Calculations on ZrTiCu(110) surface in I4mm (film 8.6 angstroms in thickness) with DFT-LDA (remark: doubtful: it includes the strain energy of another functional's geometry) yield a surface energy σ of 2.1 J m-2.
Calculations on Ti<sub>5</sub>In(010) surface in Cmmm (film 12.5 angstroms in thickness) with PET-MAD-S 1.6 (machine-learned potential) yield a surface energy σ of 2.3 J m-2.
Calculations on PtZnIn(110) surface in F-43m (film 6.5 angstroms in thickness) with HSE12s+SOC (remark: doubtful: it includes the strain energy of another functional's geometry) yield a surface energy σ of 1.0 J m-2.
Calculations on the (10-10) surface of Pd2Sn in P-62m (6.4 Å film) with r2SCAN+SOC (remark: doubtful: it includes the strain energy of another functional's geometry) yield a surface energy σ of 1.3 J m-2.
Calculations on RuRhPt<sub>2</sub>Al<sub>4</sub>(110) surface in P4mm (film 6.5 angstroms in thickness) with HSE (remark: doubtful: it includes the strain energy of another functional's geometry) yield a surface energy σ of 1.7 J m-2.
Calculations on In<sub>3</sub>Se(10-10) surface in R-3m (film 5.7 angstroms in thickness) with r2SCAN+D3(BJ) (remark: doubtful: it includes the strain energy of another functional's geometry) yield a surface energy σ of 0.5 J m-2.
With PBEsol+SOC, we obtain for HoH<sub>2</sub>O<sub>2</sub>Cl(010) surface in P2<sub>1</sub>/m (film 3.6 angstroms in thickness) a surface energy σ of 0.3 J m-2.
Calculations on MoInO<sub>4</sub>(010) surface in Cmmm (film 10.2 angstroms in thickness) with vdW-DF-C09 (remark: doubtful: it includes the strain energy of another functional's geometry) yield a surface energy σ of 0.9 J m-2.